DFT results

r²SCAN+rVV10 with HSE06 band edges gives C2/m In2Si2O7(110) on R-3m NaErS2(0001) (remark: 4f levels left out) a valence band lineup (film measured from the substrate) of -2.05 eV and a conduction band lineup (film measured from the substrate) of -0.414 eV.
r2SCAN predicts that amorphous SiO2/HfO2 with an oxide layer of 75% Sn and 25% Li (remark: a learned potential made the glass) has a threshold voltage shift of -0.307 V, an increase in stack thickness of 2.29 Å and an energy per cation with respect to the bulk crystalline oxide of 0.380 eV.
r²SCAN+rVV10 with HSE06 band edges predicts that the La₂Si₂O₇(011)/Si(100) heterojunction, coincidence cell 2 has a valence band lineup (film measured from the substrate) of -3.73 eV and a conduction band lineup (film measured from the substrate) of 2.10 eV.
HSE06 + spin-orbit coupling predicts that InP0.125Sb0.875/InSb on InSb(001) (remark: a layer has next to no gap) has a conduction band lineup (second layer measured from the first layer) of 0.124 eV, a valence band lineup (first layer measured from the second layer) of -0.00756 eV, a computed bandgap of the first layer of -0.0393 eV and a computed bandgap of the second layer of 0.0771 eV.
r²SCAN+rVV10 with HSE06 band edges gives the Ba₃TiS₅(001)/Si(100) heterojunction a valence band lineup (film measured from the substrate) of -0.379 eV and a conduction band lineup (film measured from the substrate) of 0.709 eV.
r²SCAN+rVV10 gives the Rh(100)/single-layer PtSe₂ contact (remark: the sheet didn't stay whole) an unrelaxed work of separation W_sep of 2.00 J m⁻², an interlayer distance of 2.16 Å, a contact work function of 5.21 eV and a shift of the vacuum level caused by the 2D overlayer of -0.140 eV.
r2SCAN predicts that NdCu₂Al₅ (space group Immm) has a formation energy from the elements of -0.40 eV per atom.
r²SCAN with HSE06 band edges gives Al₂O₃ with a TiY overlayer (remark: a learned potential made the glass; doubtful) a p-type Schottky barrier of 4.94 eV.